Computed values

InP (indium monophosphide) in #216, substitutional Be on the In site at the (111) intrinsic stacking fault, charge -1, relative to its site in the bulk on the polar fault's lower-energy side
functional: r2SCAN (VASP)
remark: not checked against measurements; uncertain by about 0.005 eV from the potential step across the fault
site energy (0.4 Å from the fault's middle towards the cation face, in hexagonal stacking): 0.059 eV
site energy (3.0 Å from the fault's middle towards the anion face, in hexagonal stacking): 0.042 eV
site energy (3.9 Å from the fault's middle towards the cation face, in cubic stacking): 0.035 eV
site energy (10.7 Å from the fault's middle towards the cation face, in cubic stacking): 0.032 eV

GaAs (gallium monoarsenide) in #216, Zr replacing Ga at the coherent twin interface with (111) twin plane, a rotation twin, charge +1, relative to its site in the bulk on the polar fault's lower-energy side
functional: HSE06 on r2SCAN geometries (VASP)
remark: not checked against measurements; uncertain by about 0.005 eV from the potential step across the fault
site energy (1.2 Å from the fault's middle towards the anion face, in hexagonal stacking): -0.083 eV
site energy (2.0 Å from the fault's middle towards the cation face, in cubic stacking): -0.079 eV

SiC (carborundum) in #186, Cu interstitial at a 1SSF(3,1) on (0001), 4H polytype, Zhdanov numbers counted towards the Si face, charge +1, relative to its lowest site in the bulk on the polar fault's lower-energy side
functional: HSE06 on r2SCAN geometries (VASP)
remark: not checked against measurements; uncertain by about 0.005 eV from the potential step across the fault
site energy (2.2 Å from the fault's middle towards the anion face, beside 4 C): 0.014 eV

Ru in P63/mmc, solute Cu on the (0001) surface, unreconstructed, with the B step (close-packed, with a triangular microfacet), on the vicinal (01-19) surface with terraces 10.5 Å wide on average, between A and B steps in turn, one Cu per 8.1 Å of step, relative to Cu in place of a top-layer Ru atom in the terrace's middle
functional: PBEsol
remark: not checked against measurements
site energy (in place of a step-edge Ru atom): -0.22 eV
site energy (in place of a top-layer Ru atom at the step's foot): 0.67 eV
site energy (attached to the step as an adatom, with the extra Ru atom at the bulk's energy): -0.04 eV
site energy (as an adatom on the terrace, with the extra Ru atom at the bulk's energy): 0.60 eV

Si in Fd-3m, N on Si's site at the coherent twin boundary on (111), charge +1, relative to its site in the bulk
functional: PBEsol on rescaled r2SCAN geometries (VASP)
remark: not checked against measurements
site energy (1.2 Å from the fault's middle, in hexagonal stacking): -0.004 eV
site energy (2.0 Å from the fault's middle, in cubic stacking): -0.006 eV
site energy (5.1 Å from the fault's middle, in cubic stacking): -0.002 eV

GaP (gallium monophosphide) in #216, interstitial sodium at an intrinsic stacking fault on the (111) plane, charge +1, relative to its lowest site in the bulk on the polar fault's lower-energy side
functional: r2SCAN (VASP)
remark: not checked against measurements; uncertain by about 0.005 eV from the potential step across the fault
site energy (1.5 Å from the fault's middle towards the cation face, beside 3 P and 3 Ga): -0.548 eV
site energy (4.4 Å from the fault's middle towards the cation face, beside 4 Ga and 6 P): -0.013 eV
site energy (4.4 Å from the fault's middle towards the anion face, beside 4 P): 0.139 eV
site energy (5.1 Å from the fault's middle towards the anion face, beside 4 Ga and 6 P): -0.009 eV
site energy (5.2 Å from the fault's middle towards the cation face, beside 4 P): 0.145 eV
site energy (10.7 Å from the fault's middle towards the anion face, beside 4 P): 0.152 eV

Ge (germanium) in #227, substitutional Se on the Ge site at the (111) intrinsic stacking fault, charge 0, relative to its site in the bulk
functional: PBEsol on rescaled r2SCAN geometries (VASP)
remark: not checked against measurements; the reference site may not be converged
site energy (0.4 Å from the fault's middle, in hexagonal stacking): -0.275 eV
site energy (2.9 Å from the fault's middle, in hexagonal stacking): -0.045 eV

Al (aluminium) in #225, interstitial fluorine at an intrinsic stacking fault on the (111) plane, relative to its lowest site in the bulk
functional: RPBE on rescaled r2SCAN geometries (VASP)
remark: not checked against measurements
site energy (2.9 Å from the fault's middle, beside 4 Al): -0.013 eV

AlP (aluminum monophosphide) in #216, substitutional Se on the P site at the (111) intrinsic stacking fault, charge +1, relative to its site in the bulk on the polar fault's lower-energy side
functional: r2SCAN (VASP)
remark: not checked against measurements; uncertain by about 0.005 eV from the potential step across the fault
site energy (0.4 Å from the fault's middle towards the anion face, in hexagonal stacking): 0.040 eV
site energy (2.8 Å from the fault's middle towards the cation face, in hexagonal stacking): 0.004 eV
site energy (3.6 Å from the fault's middle towards the anion face, in cubic stacking): 0.068 eV
site energy (5.9 Å from the fault's middle towards the cation face, in cubic stacking): -0.003 eV
site energy (9.9 Å from the fault's middle towards the anion face, in cubic stacking): 0.069 eV

BAs (boron monoarsenide) in #216, Tl replacing B at the coherent twin interface with (111) twin plane, a rotation twin, charge 0, relative to its site in the bulk
functional: r2SCAN (VASP)
remark: not checked against measurements
site energy (1.1 Å from the fault's middle towards the anion face, in hexagonal stacking): -0.194 eV
site energy (1.7 Å from the fault's middle towards the cation face, in cubic stacking): -0.119 eV
site energy (3.8 Å from the fault's middle towards the anion face, in cubic stacking): 0.044 eV
site energy (4.5 Å from the fault's middle towards the cation face, in cubic stacking): 0.008 eV
site energy (6.6 Å from the fault's middle towards the anion face, in cubic stacking): 0.001 eV

InSb (indium monoantimonide) in #216, vacancy on the Sb sublattice at the (111) intrinsic SF, charge +1, relative to its site in the bulk on the polar fault's lower-energy side
functional: HSE06 on r2SCAN geometries (VASP)
remark: not checked against measurements; the reference site may not be converged; uncertain by about 0.005 eV from the potential step across the fault
site energy (0.5 Å from the fault's middle towards the anion face, in hexagonal stacking): -0.051 eV
site energy (3.3 Å from the fault's middle towards the cation face, in hexagonal stacking): -0.016 eV

GaSb (gallium(III) antimonide) in #216, Ti substituting for Ga at the (110) antiphase boundary, charge +1, relative to its site in the bulk
functional: PBEsol on rescaled r2SCAN geometries (VASP)
remark: not checked against measurements
site energy (1.0 Å from the fault's middle, beside 1 Ga and 3 Sb): 0.431 eV
site energy (3.3 Å from the fault's middle, beside 4 Sb): -0.018 eV